Computed values

Q: What does ωB97M-V/C-PCM//B3LYP-D4 give for the aqueous-phase reaction SiH2(OH)-Si(SiH3)2GeH3 + OH⁻ (Si–Si cleavage, SiGe cluster model) (associative pathway, 3 additional explicit waters, etchant concentration 1 mol/L) (remark: this method missed its lab check)?
A: The relative Gibbs energy of the post-reaction complex (25 °C, separated reactants as zero) is -91.7 kJ mol⁻¹.

Q: What does r²SCAN+rVV10//rev-vdW-DF2 give for the reaction CH2C(CH2)NH* → CH2C(CH2)N* + H* on Cu(111) (remark: not checked against measurements)?
A: The reaction energy at infinite separation of the adsorbed species is 0.55 eV.

Q: What does transition-state theory on rev-vdW-DF2//r²SCAN+rVV10 give for the reaction AsH3(g) + H* → AsH2* + H2(g) (exchange with a surface group; the molecule's H atom bonds to the surface group's H atom, and the rest of the molecule stays on the surface) at a surface P atom on H:In0.5Ga0.5P(001)-2×2 (a single H on every dimer, surface cell of 1.28 nm²) (remark: not checked against measurements; one random arrangement of the alloy)?
A: The common logarithm of the barrier-crossing frequency per free site, in s⁻¹, from the gas at 1 Torr and 400 °C is -4.8, the common logarithm of the barrier-crossing frequency per free site, in s⁻¹, from the gas at 1 Torr and 550 °C is -3.4, the common logarithm of the barrier-crossing frequency per free site, in s⁻¹, from the gas at 1 Torr and 700 °C is -2.4, the log10 of the rate constant in s⁻¹ from the adsorbed state at 400 °C is 3.0, the log10 of the rate constant in s⁻¹ from the adsorbed state at 550 °C is 4.5 and the log10 of the rate constant in s⁻¹ from the adsorbed state at 700 °C is 5.6.

Task: estimate the r²SCAN with semicore states result for an O atom (bonded to 1 Ga and 2 Zn at 1.83 to 1.99 Å) in amorphous mixed oxide of indium, gallium and zinc in the atomic proportions 1:1:2 (quenched structure 5, no defects) (remark: such values missed their lab check; a learned potential made the glass).
Answer: C_Q(¹⁷O) 5.33 MHz